Computed values

Q: What does PBE give for AgCo3Nb2 (R-3m)?
A: The volume per atom is 14.3 Å^3/atom.

In experiments on Nb (Im-3m), the bulk modulus is 170.3 GPa (bcc).
Q: What does GFN1-xTB (tight binding) give for body-centered cubic Nb?
A: The bulk elastic modulus is 101 GPa.

Task: estimate the PBE+U result for FeRu4EuMg7 (Imm2).
Answer: volume per atom 18.4 Å^3/atom

Q: What does LDA give for Mg3S2Se (P-3m1) (+2% biaxial strain in the (11-20) plane, other dimensions held)?
A: The average nearest-neighbour interatomic distance is 2.625 Å, the minimum first-shell distance around Se is 2.688 Å and the maximum first-shell bond length around selenium is 2.706 Å.

Q: What does r²SCAN give for brownmillerite Sr2In2O5 (Ima2) (+1.6% uniaxial strain along [100], other dimensions held) (remark: doubtful)?
A: The hole effective mass (harmonic mean over directions) is 0.738 m_e.

Q: What does r²SCAN give for ordered In0.75Al0.25N (Pc)?
A: The calculated smallest valence-to-conduction band gap at the same k-point is 0.820 eV.

Experiment gives AgBr (phase not stated) a smallest direct gap of 4.44 eV (4.2 K, exciton peak plus binding energy, optical absorption).
Task: estimate the r²SCAN result for rock-salt AgBr (Fm-3m).
Answer: calculated smallest valence-to-conduction band gap at the same k-point 3.183 eV

Task: estimate the PET-MAD-S 1.6+D3(BJ) (machine-learned potential) result for Zn2STe (P3m1).
Answer: volume per atom 23.5 Å^3/atom

Task: estimate the GW (G0W0 from PBE) result for zinc-blende SnC.
Answer: calculated VBM–CBM gap 1.30 eV

Q: What does MACE-MPA-0 (machine-learned potential) give for PbAl2SrO6 (R32) (remark: without LO-TO splitting)?
A: The highest-frequency Γ mode without LO–TO splitting is 678 cm⁻¹.

Task: estimate the r²SCAN result for BaAl2HfO6 (R32).
Answer: volume per atom 10.8 Å^3/atom

Q: What does PBEsol+D3(BJ) give for cotunnite-type SrH2 (Pnma)?
A: The calculated VBM–CBM gap is 2.97 eV.